Q: What does DFT (PBE) give for CrMnAlSb (P21)?
A: The V/N is 15.3 Å³/atom.

Q: What does DFT (PBEsol) give for Pt2GeSi (Pmc21)?
A: The formation energy per atom is -0.61 eV atom⁻¹.

Task: estimate the BLYP result for Mg2CdZnTeSO2 (Pm) (remark: doubtful: it includes the strain energy of another functional's geometry).
Answer: energy relative to the composition-weighted average of Mg2CdZnS2O2 and Mg2CdZnTe2O2 in their Pm forms 35.97 meV per atom

Task: estimate the SevenNet-l3i5 (machine-learned potential) result for Ti3NbCo8 (P-4m2).
Answer: V/N 12.4 Å³/atom

Task: estimate the MS2 result for NbP (P-6m2) (under +1.5% of biaxial strain in the (0001) plane).
Answer: density of electronic states g(E) within roughly 0.4 eV on either side of the Fermi level 0.290 states/eV per atom

Task: estimate the PBE+D3(BJ) result for a sheet of HfTiTe10 (Amm2) (layer number N = 1).
Answer: mean nearest-neighbor separation 2.863 angstrom, height difference Δz between the highest and lowest atoms 5.024 angstrom, lattice parameter along the a axis 3.904 angstrom and unit-cell edge length b 13.66 angstrom

Task: estimate the PBE+U result for substitutional cadmium on the yttrium site (Cd_Y) in zircon-type YVO4 (25% Cd doping).
Answer: largest local magnetic moment (spin contribution) 0.126 μB

Experimentally, SiO2 (amorphous) has an ionisation energy of 9.4 eV.
Q: What does r2SCAN meta-GGA give for alpha-quartz SiO2(0001) (t_film = 7.3 Å)?
A: The valence band maximum below the vacuum level is 8.77 eV.

Q: What does r2SCAN meta-GGA give for a neutral Zn-on-Te antisite (site 5 of 6) in MgZn2Te3 (P3m1) (36-atom cell) (remark: doubtful: the moment doesn't fit the electron count, so bands are partly filled on this k-mesh)?
A: The total spin moment per cell is 1.556 μB and the largest local magnetic moment (spin contribution) is 0.171 μB.

Task: estimate the MACE-MPA-0 (machine-learned potential) result for LaYO3(001) (C2/m) (t_film = 5.7 Å).
Answer: E_surf 0.65 J/m^2

Q: What does HSE03 give for a sheet of CdCl2-type CoCl2 (R-3m) (1 layer)?
A: The conduction band minimum below the vacuum level is 4.19 eV.

Task: estimate the PBE0@PBE result for the (010) surface of Cd4S3Se (Cm) (8.5 Å film).
Answer: calculated minimum direct energy gap 3.290 eV